We ran PBEsol on NiV(110) (P4/nmm) (10.4 Å film) and found that its surface energy is 2.59 J/m2.
We ran HSE06 on Al2Cs2P2S(010) (C2/m) (4.0 Å film) and found that its surface energy is 0.38 J/m2.
When HfCu2Tl2Se4(010) (C2/m) (7.7 Å film) is calculated with HSE06, the surface energy is 0.32 J/m2.
When the (001) surface of ScCu2Si (Cmcm) (12.6 Å film) is calculated with HISS (remark: doubtful: it includes the strain energy of another functional's geometry), the surface energy is 1.58 J/m2.
We ran optB88-vdW on Pt3Rh5(110) (P4/mmm) (3.8 Å film) (remark: doubtful: it includes the strain energy of another functional's geometry) and found that its surface energy is 2.43 J/m2.
When NiPdP(100) (P4/nmm) (10.7 Å film) is calculated with r2SCAN, the surface energy is 0.89 J/m2.
We ran MEAM (force field) on body-centered cubic vanadium metal(001) (10.4 Å film) and found that its surface energy is 2.74 J/m2. Experimentally, V (bcc, Im-3m) has a mean surface energy of 2.5 J/m².
When Mo2WNb(100) (Immm) (11.1 Å film) is calculated with HSE06 (remark: doubtful: it includes the strain energy of another functional's geometry), the surface energy is 3.81 J/m2.
We ran BEEF-vdW on AlRh3(100) (I4/mmm) (3.8 Å film) (remark: doubtful: it includes the strain energy of another functional's geometry) and found that its surface energy is 2.26 J/m2.
When Ga3RhCa(100) (I4mm) (12.6 Å film) is calculated with optB88-vdW (remark: doubtful: it includes the strain energy of another functional's geometry), the surface energy is 1.03 J/m2.
We ran r2SCAN on ZrHfN2(100) (Pmmn) (14.1 Å film) and found that its surface energy is 2.61 J/m2.
When MoTi3C4(100) (I4/mmm) (10.7 Å film) is calculated with HSE06 (remark: doubtful: it includes the strain energy of another functional's geometry), the surface energy is 1.60 J/m2.